Computed values

Mg2Pd3Sn2 [R3m], Cd substituting for Pd (site 2 of 3), 1 in 12 by SG4 (remark: doubtful: it includes the strain energy of another functional's geometry) → substitutional energy 1.9 eV
Al6C3N2 [R-3m], F_N defect, sublattice concentration 1/8 by DFT (PBEsol) → substitutional energy 0.1 eV
In7As2Sb5 [P1], Se_As defect (site 2 of 2), sublattice concentration 1/4 by hybrid DFT (HSE06) (remark: doubtful) → substitutional energy 0.0 eV
orthorhombic TaIrSi [Pnma], Bi atom occupying an Ir lattice site, substituted fraction x = 1/8 by MACE-MPA-0 (machine-learned potential) → substitutional energy 5.6 eV
ordered Hg0.75Zn0.25S [P-43m], Cd_Zn defect, sublattice concentration 1/4 by DFT-LDA → substitutional energy 0.5 eV
TiWSi [Pnma], Nb_Ti defect, sublattice concentration 1/8 by PET-OMAD-S (machine-learned potential) → substitutional energy 0.3 eV
In3Se2S2 [R3m], P_S defect (site 1 of 2), sublattice concentration 1/8 by SG4 (remark: doubtful: it includes the strain energy of another functional's geometry) → substitutional energy 0.5 eV
Mg4Au3Cu [R-3m], Pd_Au defect (14-fold site), sublattice concentration 1/12 by r²SCAN+SOC (remark: doubtful: it includes the strain energy of another functional's geometry) → substitutional energy -0.2 eV
H6AsNO4 [I-42d], C_N defect, sublattice concentration 1/4 by hybrid DFT (HSE06) (remark: doubtful: it includes the strain energy of another functional's geometry) → substitutional energy 4.8 eV
tetragonal barium tungstate, Ca_Ba defect, sublattice concentration 1/4 by DFT (PBEsol) → substitutional energy 0.5 eV
TiWN [I4_1md], S_N defect, sublattice concentration 1/10 by r²SCAN+rVV10 → substitutional energy 2.9 eV
BaCoGa6 [P4/mmm], Cu substituting for Co, 1 in 4 by r²SCAN+rVV10 → substitutional energy -0.5 eV
2H-copper aluminum oxide [P6_3/mmc], Zr_Cu defect, sublattice concentration 1/8 by optB88-vdW (remark: doubtful: it includes the strain energy of another functional's geometry) → substitutional energy 0.0 eV
HfZrCN [I-4m2], B_C defect, sublattice concentration 1/8 by hybrid DFT (HSE06) → substitutional energy 0.8 eV
Ca2Pt3CuAl4 [C222], Ga_Al defect (site 1 of 3), sublattice concentration 1/12 by r²SCAN+rVV10 → substitutional energy 0.4 eV
HfGe2SiO8 [C2/m], Sb_Ge defect, sublattice concentration 1/4 by DFT-LDA (remark: doubtful: it includes the strain energy of another functional's geometry) → substitutional energy 2.9 eV
ZrTiSe3Te [Pm], As substituting for Te (next to 2 Ti and 1 Zr), 1 in 4 by TM (remark: doubtful: it includes the strain energy of another functional's geometry) → substitutional energy 1.0 eV
ordered Ga0.625Al0.375P0.125As0.875 [P1], Se_As defect (site 6 of 7), sublattice concentration 1/14 by hybrid DFT (HSE06) (remark: doubtful: it includes the strain energy of another functional's geometry) → substitutional energy 0.8 eV
Ta5Si3 [Fmmm], Sn substituting for Si (site 1 of 3), 1 in 12 by MS-PBEl (remark: doubtful: it includes the strain energy of another functional's geometry) → substitutional energy 1.4 eV
Ti2SnN [P6_3/mmc], Pb_Sn defect, sublattice concentration 1/8 by DFT-LDA (remark: doubtful: it includes the strain energy of another functional's geometry) → substitutional energy 0.5 eV
Cd5Zn5S8Te2 [P1], In substituting for Cd (site 5 of 5), 1 in 10 by r²SCAN+D3(BJ) (remark: doubtful: it includes the strain energy of another functional's geometry) → substitutional energy 1.2 eV
LiBa4Sb3O12 [Im-3m], Y_Ba defect, sublattice concentration 1/8 by DFT (PBEsol) → substitutional energy -0.1 eV
TiSi2 [P3212], Pb substituting for Si, 1 in 18 by DFT (PBEsol) → substitutional energy 2.5 eV
Cd3S2Te [Fdd2], Se_S defect (site 3 of 3), sublattice concentration 1/8 by DFT (PBEsol) → substitutional energy 0.1 eV